Computed values

rocksaline MgMoN2, bismuth atom occupying a magnesium lattice site, 1 in 8 by rev-vdW-DF2 (remark: doubtful: it includes the strain energy of another functional's geometry) -> substitution energy 8.38 eV
MgSn2ZnO4 (Pm), neutral Zn vacancy, 32-atom cell by PBEsol+D3 -> calculated widest gap near the Fermi level 1.022 eV, calculated gap between filled and empty levels 0.219 eV
RbSc2F7 (Cmmm, No. 65) by rSCAN -> mean electron mass 2.51 electron masses
Pd2AuTe6 (P-31m, No. 162), neutral tellurium monovacancy, 27-atom cell, from the pure elements by HSE06 (remark: doubtful: it includes the strain energy of another functional's geometry) -> defect formation energy 0.30 eV
Cd2ZnSeTe2 (Cm, No. 8) by HSE06 -> calculated widest gap near the Fermi level 1.690 eV, calculated gap between filled and empty levels 1.690 eV
Cs5AuP2 (R-3m) by HSE06 -> energy of formation -0.32 eV per atom
HfNbNiSi2 (C2/m, No. 12), manganese atom occupying a nickel lattice site, 1 in 6 by HISS -> density of states within about 0.4 eV of the Fermi level 0.320 states/eV per atom
Sr2In3Bi2 (C2/m, No. 12), (100) slab, 11.2 Å film by TM (remark: doubtful: it includes the strain energy of another functional's geometry) -> surface energy 0.55 J/m²
Ta3Pd2 (I4/mmm, No. 139) by EAM (force field) -> bulk modulus 171 GPa
Mn2B (I4/mcm, No. 140), sulfur atom occupying a boron lattice site, 1 in 8 by PBEsol -> substitution energy 1.62 eV
Gd2CoAl4Ge2 (I4/mmm, No. 139), (101) slab, 8.0 Å film by PBEsol -> density of states within about 0.2 eV of the Fermi level 0.628 states/eV per atom, spin polarisation near the Fermi level -10.84 %, largest spin moment on one atom 7.066 μB
YNi2Sb2, (100) film, about 9 Å thick (on the ordered crystal's own axes) by PBEsol -> lattice constant a 4.350 Å, lattice constant b 9.917 Å, mean distance to the nearest neighbour 2.546 Å, height between the outermost atoms 7.254 Å